formula & symmetry & case & functional & transverse strain along [$\bar{1}$2$\bar{1}$0] at 1% tensile strain [%] & transverse strain along [$\bar{1}$2$\bar{1}$0] at 2.5% tensile strain [%] & transverse strain along [$\bar{1}$2$\bar{1}$0] at 5% tensile strain [%] & transverse strain along [$\bar{1}$2$\bar{1}$0] at 7.5% tensile strain [%] & transverse strain along [$\bar{1}$2$\bar{1}$0] at 10% tensile strain [%] & transverse strain along [$\bar{1}$2$\bar{1}$0] at 12.5% tensile strain [%] \\
\hline
NbSi$_2$ & P6$_2$22, hexagonal & C40, tension ∥ [10$\bar{1}$0], all other σ$_{ij}$ = 0 & r²SCAN & -0.1 & -0.4 & -0.7 & -1.1 & -1.5 & -1.9 \\